RPBE gives a single Cu adatom on Al(111) with Ga in a quarter of its top layer (remark: the same calculation in r2SCAN+rVV10 missed its lab check on metal adatoms; the adatom is metastable, as it's lower once it enters or rearranges the surface; the added element's arrangement is assumed) an adsorption energy from the free atom (negative if bound) of -2.458 eV. PBEsol gives a single Si adatom on Si(100)-(2×1), with one Cl on each dimer atom (remark: not checked against measurements; the adatom is metastable, as it's lower once it enters or rearranges the surface) an adsorption energy from the free atom (negative if bound) of -2.697 eV. r2SCAN+rVV10 predicts that a single Co adatom on a 1-ML pseudomorphic Cu overlayer on Pt(111) (remark: this method missed its lab check on metal adatoms; it's partly embedded in the top layer; the program warned about an electronic state; the added element's arrangement is assumed) has an adsorption energy from the free atom (negative if bound) of -3.410 eV. r2SCAN+rVV10 gives a lone Ag ad-atom on Nb(100) (remark: this method missed its lab check on metal adatoms) an adsorption energy from the free atom (negative if bound) of -3.215 eV. r2SCAN+rVV10 predicts that a single Co adatom on Ru(10-10) (remark: this method missed its lab check on metal adatoms; the slab's magnetism may be an artefact) has an adsorption energy from the free atom (negative if bound) of -4.466 eV. r2SCAN+rVV10 predicts that a single Ag adatom on Cu(110) under 1.5% of biaxial tension (remark: this method missed its lab check on metal adatoms) has an adsorption energy from the free atom (negative if bound) of -3.124 eV. rev-vdW-DF2 predicts that an adsorbed Pb monomer on the clean (001) surface of beta-Mo$_{2}$N (remark: the same calculation in r2SCAN+rVV10 missed its lab check on metal adatoms) has an adsorption energy from the free atom (negative if bound) of -3.897 eV. PBEsol predicts that a lone O adatom on bare anatase TiO$_{2}$(101) (remark: not checked against measurements) has an adsorption energy from the free atom (negative if bound) of -2.848 eV. HSE06+D3(BJ)//r2SCAN+rVV10 predicts that an isolated Ti adatom on the bare InP(110) surface (remark: the same calculation in r2SCAN+rVV10 missed its lab check on metal adatoms; the adatom is metastable, as it's lower once it enters or rearranges the surface; it lies within the top layers, so is no ordinary adatom) has an adsorption energy from the free atom (negative if bound) of -3.608 eV. RPBE gives an individual silver atom adsorbed on the (111) surface of iridium under an equibiaxial compressive strain of 1.5% (remark: the same calculation in r2SCAN+rVV10 missed its lab check on metal adatoms) an adsorption energy from the free atom (negative if bound) of -2.015 eV. rev-vdW-DF2 predicts that a single W adatom on 1.5%-biaxially-tensile-strained monolayer WS$_{2}$ (remark: the same calculation in r2SCAN+rVV10 missed its lab check on metal adatoms; a closer site of lower spin may have been missed; the adatom is metastable, as it's lower once it enters or rearranges the surface) has an adsorption energy from the free atom (negative if bound) of -1.707 eV. HSE06+D3(BJ)//r2SCAN+rVV10 gives a single Al adatom on 3%-biaxially-tensile-strained monolayer WSe$_{2}$ (remark: the same calculation in r2SCAN+rVV10 missed its lab check on metal adatoms; the program warned about an electronic state; may depend on the cell and k-mesh) an adsorption energy from the free atom (negative if bound) of -1.499 eV. r2SCAN+rVV10 predicts that an isolated Au adatom on Ta(110) under 3% biaxial tensile strain (remark: this method missed its lab check on metal adatoms; the program warned about an electronic state) has an adsorption energy from the free atom (negative if bound) of -4.763 eV. r2SCAN+rVV10 predicts that a single Ag adatom on 3%-biaxially-tensile-strained monolayer MoS$_{2}$ (remark: this method missed its lab check on metal adatoms) has an adsorption energy from the free atom (negative if bound) of -0.931 eV. r2SCAN+rVV10 gives a lone Ag ad-atom on Ni(100) (remark: this method missed its lab check on metal adatoms) an adsorption energy from the free atom (negative if bound) of -3.096 eV. PBEsol gives a lone S ad-atom on Ti(0001) (remark: not checked against measurements; the program warned about an electronic state) an adsorption energy from the free atom (negative if bound) of -7.059 eV. r2SCAN+rVV10 predicts that an individual manganese atom adsorbed on the (111) surface of rhodium under an equibiaxial compressive strain of 1.5% (remark: this method missed its lab check on metal adatoms; the slab's magnetism may be an artefact) has an adsorption energy from the free atom (negative if bound) of -3.687 eV. r2SCAN+rVV10 gives a single Mn adatom on W(211) (remark: this method missed its lab check on metal adatoms; the program warned about an electronic state; the slab's magnetism may be an artefact) an adsorption energy from the free atom (negative if bound) of -3.976 eV. r2SCAN+rVV10 predicts that a single Zn adatom on monolayer 1T-PtS2 (remark: this method missed its lab check on metal adatoms) has an adsorption energy from the free atom (negative if bound) of -0.341 eV. RPBE predicts that a single In adatom on bare TaC(100) (remark: the same calculation in r2SCAN+rVV10 missed its lab check on metal adatoms) has an adsorption energy from the free atom (negative if bound) of -1.675 eV. HSE06+D3(BJ)//r2SCAN+rVV10 predicts that Cl/α-quartz SiO$_{2}$(0001) (single adatom, bare siloxane-terminated surface) (remark: not checked against measurements) has an adsorption energy from the free atom (negative if bound) of -0.186 eV. HSE06+D3(BJ)//r2SCAN+rVV10 predicts that a single Ni adatom on monolayer h-BN under 1.5% of biaxial tension (remark: the same calculation in r2SCAN+rVV10 missed its lab check on metal adatoms) has an adsorption energy from the free atom (negative if bound) of -0.251 eV. PBEsol predicts that a lone Sb ad-atom on Au(100) (remark: not checked against measurements) has an adsorption energy from the free atom (negative if bound) of -4.145 eV. r2SCAN+rVV10 gives an isolated Ge adatom on the bare NiAl(110) surface (remark: not checked against measurements) an adsorption energy from the free atom (negative if bound) of -4.159 eV. r2SCAN+rVV10 predicts that a single Mn adatom on Ag(111) under 1.5% of biaxial tension (remark: this method missed its lab check on metal adatoms) has an adsorption energy from the free atom (negative if bound) of -2.035 eV. RPBE gives a lone Na ad-atom on Zn(0001) (remark: the same calculation in r2SCAN+rVV10 missed its lab check on metal adatoms) an adsorption energy from the free atom (negative if bound) of -0.829 eV. rev-vdW-DF2 gives a single Sb adatom on a MoTe$_{2}$ monolayer (remark: not checked against measurements) an adsorption energy from the free atom (negative if bound) of -0.574 eV. PBEsol gives Ag/V(110) (single adatom) (remark: the same calculation in r2SCAN+rVV10 missed its lab check on metal adatoms) an adsorption energy from the free atom (negative if bound) of -3.255 eV. r2SCAN+rVV10 predicts that an isolated Os adatom on the bare TiN(100) surface (remark: this method missed its lab check on metal adatoms; the program warned about an electronic state) has an adsorption energy from the free atom (negative if bound) of -4.360 eV. r2SCAN+rVV10 predicts that a lone W ad-atom on Mg(0001) (remark: this method missed its lab check on metal adatoms; the adatom is metastable, as it's lower once it enters or rearranges the surface) has an adsorption energy from the free atom (negative if bound) of -2.396 eV.